Simulation summary

SevenNet-l3i5 (machine-learned potential) run on WMoGe2Si2 (space group Cm), biaxial ε∥ = -1%, (010) plane finished: strain energy = 2.715 meV atom⁻¹, mean biaxial stress (tension positive) = -3.043 GPa